DFT results

| Compound | Case | Method | Remark | Result |
|---|---|---|---|---|
| pristine Si(100) in the p(2×2) buckled-dimer reconstruction after an uptake of 6.8 HBr nm⁻² | recoil ejection of Br from the surface, kick along the outward normal to the Br atom, which has 1 Br-Si bond to the surface and is outermost, 1.18 nm² cell at 0 K, one trajectory after a recoil of 4.076 eV | r²SCAN molecular dynamics | may be off, as the trajectory didn't conserve energy well | ejection angle from the surface normal as the Br2(SiH) clears the surface 27 deg; tangential translational energy of the Br2(SiH) fragment as it breaks free of the surface 0.02 eV; rotational and vibrational kinetic energy of Br2(SiH) on leaving the surface 0.39 eV; Ek(slab) when the Br2(SiH) gets clear of the surface 0.43 eV; Δr_max of the slab atoms as the ejected Br2(SiH) comes clear 0.98 angstrom |
| rearranged form of fluorinated wurtzite ZnO(10-10), with F | recoil ejection of ZnF from the surface, kick along the outward normal to the group ZnF as a whole with ligands that it shared with its neighbours, which has 3 Zn-F, 1 Zn-O and 1 F-Zn bonds to the surface and whose Zn lies 1.34 Å below the highest atom, 1.34 nm² cell at 0 K, one trajectory after a recoil of 6.119 eV | r²SCAN molecular dynamics | may be off, as the trajectory didn't conserve energy well | ejection angle from the surface normal as the ZnF2 clears the surface 35 deg; tangential translational energy of the ZnF2 fragment as it breaks free of the surface 0.13 eV; rotational and vibrational kinetic energy of ZnF2 on leaving the surface 0.73 eV; Ek(slab) when the ZnF2 gets clear of the surface 0.72 eV; Δr_max of the slab atoms as the ejected ZnF2 comes clear 0.83 angstrom |